First-principles data

Mn3RhSe8 in P-3m1, No. 164 by r²SCAN+rVV10 => magnetic moment per atom 0.70 μ_B/atom
MgCd2HgSeTe3 in P1 by PET-MAD-S 1.6+D3(BJ) (machine-learned potential) => polycrystalline shear wave velocity 1.455 km s⁻¹, θ_D from the mean sound velocity 152.6 K
In5Ti2 in P4/mbm, No. 127 by r²SCAN+rVV10 => ΔE_f -0.26 eV/atom
LiFeW2O8 in C2/c, neutral O vacancy (site 3 of 4), 48-atom cell by HSE06 (remark: not the ground state) => calculated largest E_g near the Fermi energy 1.029 eV, calculated energy of the lowest unoccupied state relative to the highest occupied state 0.549 eV, net spin magnetization integrated over the cell 18 μ_B, maximum local spin moment 4.171 μ_B